## hydroxylated α-Al2O3(1-102), with 4.1 terminal OH and 4.1 bridging OH per nm², recoil ejection of OH from the surface, one run with OH recoiling as a unit at an initial 6.946 eV along the outward normal, bound to the surface by 1 O–Al bond, its O starting 0.75 Å below the uppermost atom, 1.22 nm² supercell at 0 K
r2SCAN molecular dynamics results
OH kinetic energy perpendicular to the surface at 6.26 fs: 5.67 eV
OH kinetic energy perpendicular to the surface at 13.44 fs: 3.94 eV
OH kinetic energy perpendicular to the surface at 21.89 fs: 2.68 eV
OH kinetic energy perpendicular to the surface at 30.89 fs: 1.89 eV
OH kinetic energy perpendicular to the surface at 42.89 fs: 1.40 eV